- the gas-phase reaction GaEt3 → GaHEt2 + C2H4: r2SCAN-D4//PBE0-D3(BJ) (remark: not checked against measurements) reaction enthalpy at 298 K 115.8 kJ/mol
- gas-phase reaction RuH2(PF3)4 → RuH2(PF3)3 + PF3: CCSD(T)//PBE0-D3(BJ) (remark: the same calculation in ωB97M-V missed its lab check) reaction enthalpy at 298 K 191.1 kJ/mol